Computed values

Within the study of a defect (r2SCAN, against HSE06's band edges, with one trapped carrier's self-interaction removed), a lithium-for-beryllium substitution in BeCN2 in I-4m2, #119 is found to have a defect formation energy (DFE) with E_F at the center of the band gap, under defect-favoring growth conditions of 0.14 eV.
A nitrogen-for-oxygen substitution in CaCs6O8TeV2 in P-3m1, #164 was studied in the study of a defect (r2SCAN, against HSE06's band edges, with one trapped carrier's self-interaction removed), where its defect formation energy (DFE) with E_F at the center of the band gap, under defect-favoring growth conditions equals 1.31 eV.
A magnesium-for-gallium substitution in Ga2GeN4Zn in I-42m, #121 was studied in the study of a defect (r2SCAN, against HSE06's band edges, with one trapped carrier's self-interaction removed), where its defect formation energy (DFE) with E_F at the center of the band gap, under defect-favoring growth conditions equals 1.26 eV.
Within the study of a defect (r2SCAN+rVV10, against HSE06's band edges, with one trapped carrier's self-interaction removed), S on Cl's site in Ag2HfI2Cl4 in P2/c is found to have a defect formation energy (DFE) with E_F at the center of the band gap, under defect-favoring growth conditions of -0.16 eV.
Zr on In's site in InSnF7 in P21 was studied in the study of a defect (r2SCAN+rVV10, against HSE06's band edges, with one trapped carrier's self-interaction removed), where its defect formation energy (DFE) with E_F at the center of the band gap, under defect-favoring growth conditions equals -1.92 eV.
Within the study of a defect (r2SCAN, against HSE06's band edges), an arsenic-for-selenium substitution in Al2Se5Zn2 in C2, #5 is found to have a defect formation energy (DFE) with E_F at the center of the band gap, under defect-favoring growth conditions of 1.08 eV.
Within the study of a defect (r2SCAN+rVV10, against HSE06's band edges, with one trapped carrier's self-interaction removed), Sb on Te's site in Be7H4Te5 in P1 is found to have a defect formation energy (DFE) with E_F at the center of the band gap, under defect-favoring growth conditions of 0.41 eV.
Within the study of a defect (r2SCAN, against HSE06's band edges), a nitrogen-for-oxygen substitution in AlCu2GaO4 in Pc, #7 is found to have a defect formation energy (DFE) with E_F at the center of the band gap, under defect-favoring growth conditions of 2.33 eV.
A carbon-for-nitrogen substitution in Al2GaN4Sc in Cmc21, #36 was studied in the study of a defect (r2SCAN, against HSE06's band edges), where its defect formation energy (DFE) with E_F at the center of the band gap, under defect-favoring growth conditions equals 2.13 eV.
Within the study of a defect (r2SCAN+rVV10, against HSE06's band edges), a boron-for-carbon substitution in C4H in P-3m1, #164 is found to have a defect formation energy (DFE) with E_F at the center of the band gap, under defect-favoring growth conditions of 0.15 eV.
A hydrogen interstitial defect in hafnium oxide (HfO2) in Pca21, #29 was studied in the study of a defect (r2SCAN, against HSE06's band edges), where its defect formation energy (DFE) with E_F at the center of the band gap, under defect-favoring growth conditions equals 1.28 eV.
Mg on Al's site in Al4Sb2Te2Se in Cm was studied in the study of a defect (r2SCAN+rVV10, against HSE06's band edges, with one trapped carrier's self-interaction removed), where its defect formation energy (DFE) with E_F at the center of the band gap, under defect-favoring growth conditions equals 0.82 eV.
Within the study of a defect (r2SCAN, against HSE06's band edges, with one trapped carrier's self-interaction removed), a fluorine-for-oxygen substitution in potassium plumbite (K2PbO2) in P-1, #2 is found to have a defect formation energy (DFE) with E_F at the center of the band gap, under defect-favoring growth conditions of 0.68 eV.
Within the study of a defect (r2SCAN, against HSE06's band edges), Na on Sr's site in SrPbGaTaO6 in R3 is found to have a defect formation energy (DFE) with E_F at the center of the band gap, under defect-favoring growth conditions of -0.20 eV.
Within the study of a defect (r2SCAN, against HSE06's band edges), interstitial F in B-type Sc2O3 in C2/m is found to have a defect formation energy (DFE) with E_F at the center of the band gap, under defect-favoring growth conditions of 1.55 eV and a mid-gap formation enthalpy ΔH_f of the F interstitial (Δμ_F = 0 relative to the element) of -1.75 eV.
Within the study of a defect (r2SCAN+rVV10, against HSE06's band edges), a hydrogen interstitial defect in Al5Ga4Sb9 in P3m1, #156 is found to have a defect formation energy (DFE) with E_F at the center of the band gap, under defect-favoring growth conditions of 1.62 eV.
A lithium-for-magnesium substitution in Hf5I36Mg6Pt in P321, #150 was studied in the study of a defect (r2SCAN+rVV10, against HSE06's band edges, with one trapped carrier's self-interaction removed), where its defect formation energy (DFE) with E_F at the center of the band gap, under defect-favoring growth conditions equals 0.36 eV.
A hydrogen interstitial defect in FO4Sc3 in Cc, #9 was studied in the study of a defect (r2SCAN, against HSE06's band edges), where its defect formation energy (DFE) with E_F at the center of the band gap, under defect-favoring growth conditions equals 0.71 eV.
A nitrogen-for-carbon substitution in Ba3C6Sr in Pm, #6 was studied in the study of a defect (r2SCAN+rVV10, against HSE06's band edges), where its defect formation energy (DFE) with E_F at the center of the band gap, under defect-favoring growth conditions equals -0.34 eV.
Within the study of a defect (r2SCAN+rVV10, against HSE06's band edges, with one trapped carrier's self-interaction removed), a zinc-for-aluminum substitution in Al3Br6Sb in P63, #173 is found to have a defect formation energy (DFE) with E_F at the center of the band gap, under defect-favoring growth conditions of 0.10 eV.
Within the study of a defect (r2SCAN, against HSE06's band edges, with one trapped carrier's self-interaction removed), a copper-for-zinc substitution in BeCs2Te4Zn2 in Ibam, #72 is found to have a defect formation energy (DFE) with E_F at the center of the band gap, under defect-favoring growth conditions of -0.02 eV.
Within the study of a defect (r2SCAN+rVV10, against HSE06's band edges), a hydrogen interstitial defect in As4BeHgSi2 in I-4, #82 is found to have a defect formation energy (DFE) with E_F at the center of the band gap, under defect-favoring growth conditions of 1.74 eV.
Within the study of a defect (r2SCAN, against HSE06's band edges), a hydrogen interstitial defect in Ge2RuS14Sm6 in P3, #143 is found to have a defect formation energy (DFE) with E_F at the center of the band gap, under defect-favoring growth conditions of 1.16 eV.
Within the study of a defect (r2SCAN, against HSE06's band edges, with one trapped carrier's self-interaction removed), a lithium-for-beryllium substitution in Be2SSe in I-42d, #122 is found to have a defect formation energy (DFE) with E_F at the center of the band gap, under defect-favoring growth conditions of 0.38 eV.